DFT results

| compound | case | method | remark | smallest bonded F–Hf distance [Å] | max. F-Hf bond distance [Å] |
|---|---|---|---|---|---|
| fluorinated monoclinic HfO2(-111), with 18.3 F per nm² | surface F atom (bonded to 2 Hf; 1.3 Å below the adsorbate-free surface's top heavy atom) beside intact adsorbed Si(OEt)4, coverage 0.76 per nm² | r²SCAN+rVV10 | the surface is metastable, as it has a lower form; a bond of the surface opens | 2.03 | 2.12 |